Crystal, Theory, Remark, Base-10 logarithm of the desorption rate constant in s⁻¹ at 200 °C, Base-10 logarithm of the desorption rate constant in s⁻¹ at 300 °C, Base-10 logarithm of the desorption rate constant in s⁻¹ at 400 °C
adsorbed CH₃CCC(CH₃)O on Al/Rh-terminated RhAl(110), detailed balance with unit sticking on rev-vdW-DF2, this method missed its lab check on binding energies, -9.7, -4.6, -1.1
HCN on the Mo/Si-terminated (110) surface of tetragonal MoSi₂, detailed balance with unit sticking on RPBE//rev-vdW-DF2, the same calculation in rev-vdW-DF2 missed its lab check on binding energies, 2.3, 5.0, 6.8
SiI₂ on Ru/Si-terminated RuSi(110) (CsCl prototype), detailed balance with unit sticking on rev-vdW-DF2, "this method missed its lab check on binding energies; some starts fell apart, so it may be short-lived", -11.1, -6.3, -2.9
adsorbed HCN on the Al-terminated γ-TiAl(110) surface, detailed balance with unit sticking on optB88-vdW//rev-vdW-DF2, the same calculation in rev-vdW-DF2 missed its lab check on binding energies, -9.4, -4.8, -1.6
CH2CCHCCH adsorbed on Ni/Si-terminated NiSi(010) (axes b < a < c), detailed balance with unit sticking on optB88-vdW//rev-vdW-DF2, the same calculation in rev-vdW-DF2 missed its lab check on binding energies, -24.1, -16.2, -10.7
WOF₂ adsorbed on the W (110) facet, detailed balance with unit sticking on r2SCAN+rVV10//rev-vdW-DF2, the same calculation in rev-vdW-DF2 missed its lab check on binding energies, -35.4, -26.2, -19.7
Al(C₂H₅)I₂ on the Al-terminated (001) surface of θ-phase CuAl₂, detailed balance with unit sticking on RPBE//rev-vdW-DF2, the same calculation in rev-vdW-DF2 missed its lab check on binding energies, 7.0, 8.8, 10.0
NHNH adsorbed on Ir(111), detailed balance with unit sticking on r2SCAN+rVV10//rev-vdW-DF2, the same calculation in rev-vdW-DF2 missed its lab check on binding energies, -7.4, -3.2, -0.2
CH₃CH(CH₃)OH/Al₃Ti(110) (Al-terminated), detailed balance with unit sticking on optB88-vdW//rev-vdW-DF2, the same calculation in rev-vdW-DF2 missed its lab check on binding energies, 7.7, 9.2, 10.2
AlH₂Cl adsorbed on the Cu (111) facet, detailed balance with unit sticking on r2SCAN+rVV10//rev-vdW-DF2, the same calculation in rev-vdW-DF2 missed its lab check on binding energies, -5.2, -1.4, 1.2
adsorbed SiH₃F on Si/Ti-terminated Ti₅Si₃(0001), detailed balance with unit sticking on r2SCAN+rVV10//rev-vdW-DF2, "the same calculation in rev-vdW-DF2 missed its lab check on binding energies; run without spin, with rev-vdW-DF2's change with spin added; the program warned about an electronic state", -11.6, -6.6, -3.2
adsorbed CH₃CH(CH₃)NCH₂ on Al/Ni-terminated NiAl(110), detailed balance with unit sticking on optB88-vdW//rev-vdW-DF2, the same calculation in rev-vdW-DF2 missed its lab check on binding energies, 5.1, 7.3, 8.9
AlH₃ adsorbed on the Mo (110) facet, detailed balance with unit sticking on optB88-vdW//rev-vdW-DF2, "the same calculation in rev-vdW-DF2 missed its lab check on binding energies; some starts fell apart, so it may be short-lived", -16.0, -10.4, -6.5
Si-terminated HfSi(210) (lattice constants b < c < a) with adsorbed H₂, detailed balance with unit sticking on rev-vdW-DF2, this method missed its lab check on binding energies, 11.0, 11.6, 11.9
AlHF₂ adsorbed on the Rh (111) facet, detailed balance with unit sticking on r2SCAN+rVV10//rev-vdW-DF2, the same calculation in rev-vdW-DF2 missed its lab check on binding energies; a bond is so stretched that an adsorbate may be little more than its pieces; the slab's lower magnetic state isn't used, -13.1, -8.1, -4.6
CH₃NH₂/RuAl(100) (Al-terminated), detailed balance with unit sticking on optB88-vdW//rev-vdW-DF2, the same calculation in rev-vdW-DF2 missed its lab check on binding energies; the program warned about an electronic state, 5.4, 7.3, 8.6
SiI₃CH₂CHCH₂/NiSi₂(111) (Si-terminated), detailed balance with unit sticking on rev-vdW-DF2, this method missed its lab check on binding energies, 6.6, 8.9, 10.5
PH₃/Mo₃Si(110) (Si-terminated), detailed balance with unit sticking on RPBE//rev-vdW-DF2, the same calculation in rev-vdW-DF2 missed its lab check on binding energies, 8.5, 9.8, 10.6
Si-terminated TiSi(210) (lattice constants b < c < a) with adsorbed SiH₂Cl₂, detailed balance with unit sticking on optB88-vdW//rev-vdW-DF2, the same calculation in rev-vdW-DF2 missed its lab check on binding energies, 2.0, 4.6, 6.4
PtO adsorbed on the Pt (111) facet, detailed balance with unit sticking on RPBE//rev-vdW-DF2, the same calculation in rev-vdW-DF2 missed its lab check on binding energies, -17.0, -11.2, -7.1
"CH₃CH₂CH₃ on Si-terminated RhSi(011) in the MnP structure, indexed with b < a < c", detailed balance with unit sticking on rev-vdW-DF2, this method missed its lab check on binding energies, 11.6, 12.1, 12.4
CH3Br adsorbed on Mo/N-terminated β-Mo2N(001), detailed balance with unit sticking on r2SCAN+rVV10//rev-vdW-DF2, the same calculation in rev-vdW-DF2 missed its lab check on binding energies, 5.6, 7.1, 8.2
NH₃/Mo₅Si₃(110) (Si-terminated), detailed balance with unit sticking on r2SCAN+rVV10//rev-vdW-DF2, the same calculation in rev-vdW-DF2 missed its lab check on binding energies, 5.8, 7.4, 8.6
TiBr₄ on the Si-terminated (111) surface of C54-phase TiSi₂, detailed balance with unit sticking on optB88-vdW//rev-vdW-DF2, "the same calculation in rev-vdW-DF2 missed its lab check on binding energies; some starts fell apart, so it may be short-lived", 7.2, 8.8, 9.9